{"compound": "MgHg2SSe2", "space_group": "Cmc21", "system": "(010) surface, 7.3 Å film", "method": "HSE12s", "electron affinity χ [eV]": 4.20}